Simulation summary

| formula | space group | case | method | result | experiment |
|---|---|---|---|---|---|
| Nb3Pd | Pm-3n | - | HSE | lowest optical phonon at the zone centre (negative if imaginary) 61.84 cm⁻¹ | - |
| KRhSe2 | R3m | - | PET-OMAD-S (machine-learned potential) | lowest optical phonon at the zone centre (negative if imaginary) 98.53 cm⁻¹; mean lattice thermal conductivity at 300 K 4.896 W/(m K); lattice thermal conductivity across the c axis at 300 K 6.528 W/(m K); lattice thermal conductivity along the c axis at 300 K 1.630 W/(m K); mean lattice thermal conductivity at 300 K with a single isotope of each element 4.970 W/(m K) | - |
| Zr2S | P63/mmc | - | GGA-PBEsol | lowest optical phonon at the zone centre (negative if imaginary) 76.46 cm⁻¹ | - |
| δ-Pd2Al3 | P-3m1 | - | DFT-LDA | lowest optical phonon at the zone centre (negative if imaginary) 149.2 cm⁻¹ | - |
| Ta3W2Mo | P2/m | - | HSE | lowest optical phonon at the zone centre (negative if imaginary) 104.5 cm⁻¹ | - |
| hexagonal NbB2 | - | - | DFT-LDA | lowest optical phonon at the zone centre (negative if imaginary) 438.2 cm⁻¹ | - |
| ScIrFeGa | F-43m | - | BEEF-vdW | lowest optical phonon at the zone centre (negative if imaginary) 147.3 cm⁻¹ | - |
| NaLi2BiBr6 | R-3 | +1.5% biaxial strain in the (0001) plane | GGA-PBEsol | lowest optical phonon at the zone centre (negative if imaginary) 47.09 cm⁻¹; mean electronic relative permittivity 3.782; long-wavelength refractive index (mean over directions) 1.945; birefringence (extraordinary less ordinary index) -0.221 | - |
| orthorhombic SnCl3Br | Pmn2_1, No. 31 | at 4.5 gigapascals | HSE06+D3 | lowest optical phonon at the zone centre (negative if imaginary) 42.90 cm⁻¹ | - |
| ZrMnCoGe | F-43m | - | r²SCAN | lowest optical phonon at the zone centre (negative if imaginary) 198.8 cm⁻¹ | - |
| monoclinic BiSBr | P2_1/m, No. 11 | - | vdW-DF-C09 | lowest optical phonon at the zone centre (negative if imaginary) 39.40 cm⁻¹ | - |
| cubic zirconium vanadium carbide (ZrV3C4) | Pm-3m, No. 221 | - | PET-OMAD-S (machine-learned potential) | lowest optical phonon at the zone centre (negative if imaginary) 161.9 cm⁻¹ | - |
| monoclinic In2Ge2O7 | C2/m, No. 12 | at 12 gigapascals | r²SCAN | lowest optical phonon at the zone centre (negative if imaginary) -100.3 cm⁻¹; mean electronic relative permittivity 3.529; long-wavelength refractive index (mean over directions) 1.878 | - |
| tetragonal potassium copper oxide (KCuO) | I4/mmm, No. 139 | - | SevenNet-l3i5 (machine-learned potential) | lowest optical phonon at the zone centre (negative if imaginary) 57.01 cm⁻¹ | - |
| trigonal La-Y-Al-In compound LaYAl2In2 | P-3m1, No. 164 | - | PET-OMAD-S (machine-learned potential) | lowest optical phonon at the zone centre (negative if imaginary) 10.39 cm⁻¹ | - |
| fergusonite LaNbO4 | - | -1.6% uniaxial deformation along [001] | r²SCAN | lowest optical phonon at the zone centre (negative if imaginary) 104.5 cm⁻¹; mean electronic relative permittivity 4.456; long-wavelength refractive index (mean over directions) 2.111 | unstrained LaNbO4 (C2/c): refractive index 2.087 (at 589 nm, least principal value) |